formula  space group  case  functional  remark  result
cubic Ba1 Hf2 O6 Sr1  Fm-3m, No. 225  -  LDA  doubtful  hole effective mass (harmonic mean over directions) 1.190 mₑ
CuRh2O4  Fd-3m  +1.5% uniaxial strain along [110], other dimensions held  PBEsol  -  computed band-gap energy 0.00 eV